| Compound | Symmetry | Case | Functional | Remark | Result |
|---|---|---|---|---|---|
| WMoTe₄ | P6̄m2 | +1% (0001) biaxial strain | optB88-vdW | - | hole mass (harmonic mean over directions) 1.219 m_e; energy relative to the unstrained cell 2.435 meV/atom; mean in-plane stress, positive in tension 1.405 GPa |
| high tridymite (SiO₂) | - | -1.6% (101̄0) biaxial strain | r2SCAN meta-GGA | doubtful | hole mass (harmonic mean over directions) 1.504 m_e; energy relative to the unstrained cell 6.949 meV/atom |
| Hf₃SnO₈ | P4̄3m | - | DFT (PBE) | doubtful | hole mass (harmonic mean over directions) 2.232 m_e |
| Sc₃AlB₂N₆ | Amm2 | - | rev-vdW-DF2 | doubtful | hole mass (harmonic mean over directions) 0.585 m_e |
| Al₂SeS | - | 2D sheet | r2SCAN meta-GGA | - | hole mass (harmonic mean over directions) 2.526 m_e |
| tetragonal ZrO₂ | - | - | vdW-DF-cx | doubtful | hole mass (harmonic mean over directions) 1.579 m_e |
| Be5ZnO6 | Cm | - | DFT-LDA | doubtful | hole mass (harmonic mean over directions) 1.916 m_e |
| Sr₂InVO₆ | Fm3̄m | using the Sr₂InTaO₆ cell parameters | mBJ | doubtful | hole mass (harmonic mean over directions) 1.560 m_e |
| Bi4S3Te3 | - | sheet, +3% uniaxial strain in its plane, at right angles to a shortest lattice vector, other dimensions held | DFT (PBE) | - | hole mass (harmonic mean over directions) 0.592 m_e |
| GeSi₃O₈ | P3 | -1.5% strain applied along the [11̄00] axis | DFT (PBEsol) | - | hole mass (harmonic mean over directions) 1.886 m_e |
| Ge₃Si₃N₈ | Pm | - | PBE+D3 | - | hole mass (harmonic mean over directions) 1.171 m_e |
| PbO | - | sheet, +2.4% uniaxial strain in its plane, at right angles to a shortest lattice vector | WC | - | hole mass (harmonic mean over directions) 1.528 m_e; energy relative to the unstrained cell 0.746 meV/atom; uniaxial stress, positive in tension 0.360 N/m |
| Ga₂Al₃Sb₅ | Cm | - | GLLB-SC | - | hole mass (harmonic mean over directions) 0.138 m_e |
| GeSiN₂O | P2₁ | -0.75% (100) biaxial strain | DFT (PBE) | doubtful | hole mass (harmonic mean over directions) 1.937 m_e |
| MgMnO₂ | C2/m | - | DFT (PBEsol) | doubtful | hole mass (harmonic mean over directions) 1.779 m_e |
| BaPbTiSnO6 | I-4 | - | DFT (PBEsol) | doubtful | hole mass (harmonic mean over directions) 1.704 m_e |